DFT results

Calculations on intermetallic Ta₄AuGa [No. 97] with v2-sregTM yield a density of states within about 0.4 eV of the Fermi level of 0.625 states/eV per atom.

Calculations on intermetallic Sc₈FeRuCo₂ [No. 89] (1/1 SL) with HISS yield a density of states within about 0.4 eV of the Fermi level of 0.624 states/eV per atom.

Calculations on CaRhSiN [No. 129] with DFT-HSE06 yield a density of states within about 0.4 eV of the Fermi level of 0.111 states/eV per atom.

With PBEsol+SOC, we obtain for CsCl-type VRu a density of states within about 0.4 eV of the Fermi level of 1.631 states/eV per atom.